DFT results

## rhombohedral boron nitride, two-dimensional crystal, 2-layer
DFT (LDA) results
electron effective mass: 0.50 m_e

## triclinic SnSiGe2O8 (space group P-1)
DFT (LDA) results
electron effective mass: 0.25 m_e

## monoclinic molybdenum dibromide dioxide (space group Cc), two-dimensional crystal, layer count 1
rev-vdW-DF2 results
electron effective mass: 0.65 m_e

## rhombohedral PbHgTe2 (space group R3m), two-dimensional crystal, 2-layer
SCAN results
electron effective mass: 0.04 m_e

## cubic Ba2ZrSnO6 (space group Fm-3m)
DFT-r2SCAN results
electron effective mass: 0.45 m_e

## orthorhombic Li4AlTaO6 (space group Amm2)
vdW-DF-C09 results
electron effective mass: 1.40 m_e

## ZrSnSi2SO7 (space group Cm)
DFT-r2SCAN results
electron effective mass: 0.58 m_e

## triclinic TiSnSiO6 (space group P1)
TPSS results
electron effective mass: 1.21 m_e

## 3R-MoS2 (space group R3m), sheet, 1 layer
r2SCAN+D3(BJ)-ATM results
electron effective mass: 0.43 m_e

## 4H-lead(II) iodide
GLLB-SC results
electron effective mass: 0.39 m_e

## 3R-molybdenum diselenide (space group R3m), two-dimensional crystal, 3-layer
PBE+D3(BJ) results
electron effective mass: 0.66 m_e

## otavite (CdCO3) (space group R-3c)
DFT (LDA) results
electron effective mass: 0.60 m_e

## cubic MgZnAl4S8 (space group F-43m)
DFT (LDA) results
electron effective mass: 0.39 m_e

## monoclinic InGa2Al3P6 (space group Cm)
DFT-PBEsol results
remark: doubtful
electron effective mass: 0.34 m_e

## monoclinic Lu2TaNbO8 (space group P2)
DFT-PBE results
remark: doubtful
electron effective mass: 2.53 m_e

## orthorhombic InGaN2 (space group Pmc2_1)
DFT-PBE results
electron effective mass: 0.05 m_e

## pyrochlore yttrium zirconate
LAK results
electron effective mass: 0.78 m_e

## monoclinic Fe2SbAsS2 (space group P2_1)
DFT-PBE results
remark: doubtful
electron effective mass: 1.02 m_e

## trigonal Sn2SeS3 (space group P-3m1), two-dimensional crystal, 3-layer
DFT (LDA) results
electron effective mass: 0.36 m_e

## monoclinic Ge4S2SeTe (space group Pm)
MS2 results
electron effective mass: 0.33 m_e

## Sb4SeS3Te2 (space group Pm)
DFT (LDA) results
remark: doubtful: the gap is so narrow that the bands may be inverted
electron effective mass: 0.14 m_e

## monoclinic In3Ga3AlBN8 (space group Cm)
r2SCAN+rVV10 results
electron effective mass: 0.14 m_e

## monoclinic ScAl4InN6 (space group Cm)
DFT-PBE results
electron effective mass: 0.72 m_e

## rhombohedral InGaSSe (space group R3m), two-dimensional crystal, 3-layer
PBE+D3(BJ) results
electron effective mass: 0.17 m_e